According to r2SCAN+rVV10, In-doped monoclinic HfO₂ (P21/c) with In on 6.25% of cation sites and charge-compensating vacancies on 1.56% of O sites (zero external stress, random alloy modelled by one Hf₃₀In₂O₆₃ SQS) has an average low-frequency dielectric constant at constant strain of 17.0, an ε_min^S (static, smallest principal value) of 14.1, a second-largest principal static permittivity at constant strain of 17.8 and a largest principal low-frequency dielectric constant, clamped (fixed strain) of 19.1.
According to r2SCAN+rVV10 with PBEsol's Born charges and ε∞, anatase-phase TiO₂ in which 2 Sc and 1 W replace Ti atoms in a cell of 16 formula units (most stable ordering identified (P4̄m2), optimized at zero stress, undistorted anatase axes labeled so that a ≤ b, single-domain state at 0 K and fixed strain) (remark: this method missed its lab check; a very soft mode makes the permittivity uncertain along one axis; functionals give different space groups) has a mean static relative permittivity of 123, an εs along a of 173, a static permittivity εb of 173 and a static dielectric tensor component εcc of 23.4.
According to DFT-LDA, Cd-doped monoclinic Hf₀.₅Zr₀.₅O₂ (P21/c) with Cd on 3.12% of cation sites and charge-compensating vacancies on 1.56% of O sites (zero external stress, random alloy modelled by one Zr₁₆Hf₁₅CdO₆₃ SQS) has an average low-frequency dielectric constant at constant strain of 18.3, an ε_min^S (static, smallest principal value) of 15.1, a second-largest principal static permittivity at constant strain of 19.2 and a largest principal low-frequency dielectric constant, clamped (fixed strain) of 20.6.
At the r²SCAN level, P42/nmc-phase HfO₂ with 12.5% Al and 6.25% Si cation substitution, compensated by vacancies on 3.12% of the O sites (zero external stress, random alloy modelled by one Hf₂₆Al₄Si₂O₆₂ SQS) (remark: the same calculation in r2SCAN+rVV10 missed its lab check; the tetragonal cell is distorted, and is tetragonal only on average) shows an average low-frequency dielectric constant at constant strain of 25.8, an ε_min^S (static, smallest principal value) of 17.9, a second-largest principal static permittivity at constant strain of 24.9 and a largest principal low-frequency dielectric constant, clamped (fixed strain) of 34.4.
At the DFT-LDA level, TiO₂ (rutile) ((110) film strained 25% of the way to the lattice of RuO2, space group Cmmm, the ideal rutile cell's axes a ≤ b, single domain at 0 K and fixed strain) (remark: the same calculation in r2SCAN+rVV10 missed its lab check; functionals disagree on whether it's polar; undoped rutile TiO2 comes out much too soft) shows a mean static relative permittivity of 372, a static relative permittivity along the film normal of 275, an εs along a of 243, a static permittivity εb of 243 and a static dielectric tensor component εcc of 630.
At the r2SCAN+rVV10 with PBEsol's Born charges and ε∞ level, Ti-site-substituted SrTiO₃ in the perovskite structure (1 Zr per 4 f.u.) (film orientation: (110), biaxial strain: -2%, space group: P1, axes: pseudocubic with a ≤ b, single domain, temperature: 0 K, fixed strain) (remark: this method missed its lab check; for one orientation of the dopants; the cell is polar, so this may be a frozen ferroelectric's response; omits the quantum motion that keeps real SrTiO3 non-polar) shows a mean static relative permittivity of 136, a static relative permittivity along the film normal of 64.9, an εs along a of 83.2, a static permittivity εb of 81.8 and a static dielectric tensor component εcc of 243.
At the DFT-LDA level, P42/nmc-phase Hf₀.₅Zr₀.₅O₂ with 12.5% Al and 6.25% Ge cation substitution, compensated by vacancies on 3.12% of the O sites (zero external stress, random alloy modelled by one Hf₁₃Zr₁₃Al₄Ge₂O₆₂ SQS) (remark: the same calculation in r2SCAN+rVV10 missed its lab check; the tetragonal cell is distorted, and is tetragonal only on average) shows an average low-frequency dielectric constant at constant strain of 24.3, an ε_min^S (static, smallest principal value) of 19.8, a second-largest principal static permittivity at constant strain of 23.8 and a largest principal low-frequency dielectric constant, clamped (fixed strain) of 29.3.
According to r2SCAN+rVV10, La-doped monoclinic HfO₂ (P21/c) with La on 6.25% of cation sites and charge-compensating vacancies on 1.56% of O sites (Hf₃₀La₂O₆₃ SQS supercell, one configuration, matched to the polar phase's (001) plane at +3% biaxial strain, own lowest-energy orientation) (remark: not checked against measurements) has an average low-frequency dielectric constant at constant strain of 18.9, a clamped out-of-plane static permittivity, with the long and twofold axes both in the film plane of 20.9, a mean electronic dielectric constant of 4.54, an ε_min^S (static, smallest principal value) of 16.1, a second-largest principal static permittivity at constant strain of 19.4 and a largest principal low-frequency dielectric constant, clamped (fixed strain) of 21.1.
According to r2SCAN+rVV10 with PBEsol's Born charges and ε∞, a (001) superlattice of rutile TiO2 and ZrO2 (3 and 3 cation planes in turn, stress-free, space group Amm2, the ideal rutile cell's axes a ≤ b, single domain at 0 K and fixed strain) (remark: this method missed its lab check; the cell is polar, so this may be a frozen ferroelectric's response; undoped rutile TiO2 comes out much too soft) has a mean static relative permittivity of 226, a static k value (out of plane) of 78.5, an εs along a of 299, a static permittivity εb of 299 and a static dielectric tensor component εcc of 78.5.
At the GGA-PBEsol level, Li-doped monoclinic ZrO₂ (P21/c) with Li on 6.25% of cation sites and charge-compensating vacancies on 4.69% of O sites (zero external stress, random alloy modelled by one Zr₃₀Li₂O₆₁ SQS) shows an average low-frequency dielectric constant at constant strain of 19.5, an ε_min^S (static, smallest principal value) of 16.9, a second-largest principal static permittivity at constant strain of 20.4 and a largest principal low-frequency dielectric constant, clamped (fixed strain) of 21.3.
At the r2SCAN+rVV10 level, monoclinic (P21/c) ZrO2 with Ti on 3.12% of the cation sites (stress-free, one quasi-random Zr31TiO64 cell) shows an average low-frequency dielectric constant at constant strain of 20.5, an ε_min^S (static, smallest principal value) of 16.4, a second-largest principal static permittivity at constant strain of 21.6 and a largest principal low-frequency dielectric constant, clamped (fixed strain) of 23.5.
At the r²SCAN level, Ba-doped monoclinic HfO₂ (P21/c) with Ba on 3.12% of cation sites and charge-compensating vacancies on 1.56% of O sites (Hf₃₁BaO₆₃ SQS supercell, one configuration, matched to the polar phase's (001) plane at -3% biaxial strain, own lowest-energy orientation) (remark: not checked against measurements) shows an average low-frequency dielectric constant at constant strain of 16.9, an out-of-plane static dielectric constant (constant strain, long axis parallel to the film normal, twofold axis perpendicular to it) of 15.2, a mean electronic dielectric constant of 4.59, an ε_min^S (static, smallest principal value) of 14.5, a second-largest principal static permittivity at constant strain of 17.9 and a largest principal low-frequency dielectric constant, clamped (fixed strain) of 18.4.
According to DFT-LDA, SrTiO₃ perovskite ((110) film at +3% biaxial strain, space group Cc, pseudocubic axes a ≤ b, single domain at 0 K and fixed strain) (remark: the same calculation in r2SCAN+rVV10 missed its lab check; the cell is polar, so this may be a frozen ferroelectric's response; omits the quantum motion that keeps real SrTiO3 non-polar) has a mean static relative permittivity of 114, a static relative permittivity along the film normal of 106, an εs along a of 133, a static permittivity εb of 133 and a static dielectric tensor component εcc of 74.9.
According to r2SCAN+rVV10, tetragonal (P42/nmc) HfO2 with B on 12.5% of the cation sites and compensating vacancies on 3.12% of the O sites (stress-free, one quasi-random Hf28B4O62 cell) (remark: this method missed its lab check; the tetragonal cell is distorted, and is tetragonal only on average; the cell is held, and may deform if free; linear only in small fields) has an average low-frequency dielectric constant at constant strain of 34.5, an ε_min^S (static, smallest principal value) of 18.3, a second-largest principal static permittivity at constant strain of 27.4 and a largest principal low-frequency dielectric constant, clamped (fixed strain) of 57.9.
According to r²SCAN, tetragonal (P42/nmc) ZrO2 with Sc on 6.25% of the cation sites and compensating vacancies on 1.56% of the O sites (clamped to the polar phase's (111) plane at 0% biaxial strain, in its own lowest orientation, one quasi-random Zr30Sc2O63 cell) (remark: the same calculation in r2SCAN+rVV10 missed its lab check) has an average low-frequency dielectric constant at constant strain of 50.5, a clamped out-of-plane static dielectric constant, with the fourfold axis tilted about 55° from the normal of 49.4, an ε_min^S (static, smallest principal value) of 19.2, a second-largest principal static permittivity at constant strain of 65.6 and a largest principal low-frequency dielectric constant, clamped (fixed strain) of 66.7.
At the GGA-PBEsol level, Ruddlesden-Popper Sr5Ti4O13 (stress-free, space group Ccc2, the ideal Ruddlesden-Popper cell's axes a ≤ b, single domain at 0 K and fixed strain) (remark: the same calculation in r2SCAN+rVV10 missed its lab check; a very soft mode makes the permittivity uncertain along one axis; functionals disagree over twofold along one direction; functionals disagree on whether it's polar; the soft mode is very sensitive to the pseudopotentials; the cell is polar, so this may be a frozen ferroelectric's response) shows a mean static relative permittivity of 940, an εs along a of 1390, a static permittivity εb of 1390 and a static dielectric tensor component εcc of 51.2.
At the GGA-PBEsol level, monoclinic (P21/c) Hf0.5Zr0.5O2 with Al on 12.5% of the cation sites and F on 6.25% of the anion sites (stress-free, one quasi-random Hf14Zr14Al4O60F4 cell) shows an average low-frequency dielectric constant at constant strain of 18.5, an ε_min^S (static, smallest principal value) of 15.6, a second-largest principal static permittivity at constant strain of 19.1 and a largest principal low-frequency dielectric constant, clamped (fixed strain) of 20.7.
According to r²SCAN, monoclinic (P21/c) ZrO2 with Al on 12.5% of the cation sites and compensating vacancies on 3.12% of the O sites, with the dopants filling adjacent cation planes in turn, normal to the polar phase's a axis (Zr₂₈Al₄O₆₂ supercell, cell shape and volume relaxed to zero stress) has an average low-frequency dielectric constant at constant strain of 19.3, an ε_min^S (static, smallest principal value) of 16.0, a second-largest principal static permittivity at constant strain of 20.2 and a largest principal low-frequency dielectric constant, clamped (fixed strain) of 21.7.
According to r²SCAN, P42/nmc-phase ZrO₂ with 6.25% La and 6.25% Al cation substitution, compensated by vacancies on 3.12% of the O sites (zero external stress, random alloy modelled by one Zr₂₈La₂Al₂O₆₂ SQS) (remark: the same calculation in r2SCAN+rVV10 missed its lab check; the tetragonal cell is distorted, and is tetragonal only on average) has an average low-frequency dielectric constant at constant strain of 28.6, an ε_min^S (static, smallest principal value) of 24.5, a second-largest principal static permittivity at constant strain of 30.1 and a largest principal low-frequency dielectric constant, clamped (fixed strain) of 31.1.
According to GGA-PBEsol, magnesium-doped HfO₂ in the polar Pca2_1 phase, Mg on 9.38% of cation sites with compensating V_O on 4.69% of O sites (zero external stress, random alloy modelled by one Hf₂₉Mg₃O₆₁ SQS) has an average low-frequency dielectric constant at constant strain of 23.5, a clamped static relative permittivity along a (long axis) of 20.0, a clamped static relative permittivity along b of 24.1 and a static dielectric constant along the polar c axis at fixed strain of 26.4.
According to GGA-PBEsol, LaAlO₃ perovskite ((001) film at +3% biaxial strain, space group Imma, pseudocubic axes a ≤ b, single domain at 0 K and fixed strain) (remark: not checked against measurements) has a mean static relative permittivity of 33.1, a static relative permittivity along the film normal of 24.3, an εs along a of 37.5, a static permittivity εb of 37.5 and a static dielectric tensor component εcc of 24.3.
According to GGA-PBEsol, ZrO₂:Ti (6.25 cat%) in the monoclinic P21/c phase (Zr₃₀Ti₂O₆₄ SQS supercell, one configuration, matched to the polar phase's (111) plane at 0% biaxial strain, own lowest-energy orientation) (remark: not checked against measurements; the monoclinic phase is strongly distorted) has an average low-frequency dielectric constant at constant strain of 27.4, an out-of-plane static dielectric constant at constant strain, long axis about 55° and twofold axis about 55° off the film normal, the normal lying in its acute angle of 23.8, a mean electronic dielectric constant of 5.39, an ε_min^S (static, smallest principal value) of 18.7, a second-largest principal static permittivity at constant strain of 26.6 and a largest principal low-frequency dielectric constant, clamped (fixed strain) of 37.1.
At the GGA-PBEsol level, tetragonal (P42/nmc) Hf0.5Zr0.5O2 with Ge on 6.25% of the cation sites (clamped to the polar phase's (001) plane at -1% biaxial strain, in its own lowest orientation, one quasi-random Hf15Zr15Ge2O64 cell) (remark: the same calculation in r2SCAN+rVV10 missed its lab check) shows an average low-frequency dielectric constant at constant strain of 45.7, an out-of-plane static permittivity at fixed strain, fourfold axis in plane of 58.3, an ε_min^S (static, smallest principal value) of 19.2, a second-largest principal static permittivity at constant strain of 57.8 and a largest principal low-frequency dielectric constant, clamped (fixed strain) of 60.2.
According to GGA-PBEsol, perovskite CaTiO3 with 1 La for Ca and 1 N for O in 8 formula units (lowest arrangement found, stress-free, space group P1, pseudocubic axes a ≤ b ≤ c, single domain at 0 K and fixed strain) (remark: the same calculation in r2SCAN+rVV10 missed its lab check; functionals disagree on how polar it is; the cell is polar, so this may be a frozen ferroelectric's response; r2SCAN+rVV10 overestimates undoped CaTiO3's permittivity) has a mean static relative permittivity of 204, an εs along a of 181, a static permittivity εb of 201 and a static dielectric tensor component εcc of 231.